Computed values

| formula | symmetry | functional | result |
|---|---|---|---|
| BaNi2Ga9 | P6/mmm | DFT-r2SCAN | Drude plasma energy ħΩ_p 4.06 eV; √⟨v_F²⟩ 5.64 ×10⁵ m/s; ρ<sub>0λ</sub> product 18.5 ×10⁻¹⁶ Ω m²; plasma frequency along the direction where it is lowest 3.90 eV; ħω_p (max) 4.36 eV; resistivity scaling figure of merit ρλ for the best axis 15.9 ×10⁻¹⁶ Ω m² |
| SrBr2·2H2O | C2/c | DFT-r2SCAN | nearest-neighbour bond length d(O–H) 0.98 Å; nearest-neighbour bond length d(H–Br) 2.31 Å; nearest-neighbour bond length d(Sr–O) 2.63 Å |
| Rb<sub>3</sub>ErNb<sub>2</sub>O<sub>8</sub> | No. 164 | DFT-r2SCAN | volume 18.5 Å3/atom |
| Rb2CeCl8 | C2/m | DFT-HSE06 | calculated VBM–CBM gap 2.91 eV |